At the N12-SX level, Ta2TiSiC4 (No. 156) shows a N(E) within ~0.2 eV of EF of 0.338 states/eV per atom.